Computed values

formula; symmetry; functional; shear modulus [GPa]; E-modulus [GPa]
WOs3; P63/mmc; DFT-r2SCAN; 230; 579
orthorhombic cesium tin bromide; Pnma, orthorhombic; DFT-r2SCAN; 8; 21
MgGa2SiAs4; I-42m; DFT-r2SCAN; 39; 99
Y2MnNi3; P-3m1, trigonal; DFT-r2SCAN; 44; 115
Ni2PtO4; P2221, orthorhombic; r2SCAN+U; 32; 91
Ba4Mn3O10; Cmce; DFT-r2SCAN; 57; 146
Y3Fe2Si4; Amm2, orthorhombic; DFT-r2SCAN; 65; 161
Ni3Mn9O16; P1, triclinic; r2SCAN+U; 55; 149